DFT results

Formula, Case, Method, Remark, Result
amorphous Ni50Zr50 with one Zr atom replaced by Re, average over sites, DFT-r2SCAN, not checked against measurements; a learned potential made the glass; some hops differ from the host atom's; only 1 site gave a value; sites were chosen for an easy hop of the host's atom, binding energy to a neighboring Zr vacancy (positive = attractive) -0.12 eV
amorphous Ni50Zr50 with one Zr atom replaced by Pd, average over sites, DFT-r2SCAN, not checked against measurements; a learned potential made the glass; only 1 site gave a value; sites were chosen for an easy hop of the host's atom, binding energy to a neighboring Zr vacancy (positive = attractive) -0.28 eV; activation barrier for a jump into an adjacent vacant Zr site 0.45 eV
amorphous Zr41Si11N48 with one Zr atom replaced by K, average over sites, RPBE on r2SCAN geometries, not checked against measurements; a learned potential made the glass; only 2 sites gave a value; sites were chosen for an easy hop of the host's atom, "binding energy to a neighboring Zr vacancy (positive = attractive) 0.00 eV; activation barrier for a jump into an adjacent vacant Zr site 0.59 eV; vacancy-mechanism activation energy referenced to Zr self-diffusion, ΔEm − Eb with Eb positive for attraction -1.56 eV"